First-principles data

- Ti2InN [R3m]: MS2 density of states within about 0.2 eV of the Fermi energy 0.550 states/eV per atom, mean Fermi velocity ⟨v_F⟩ 2.853 10⁵ m/s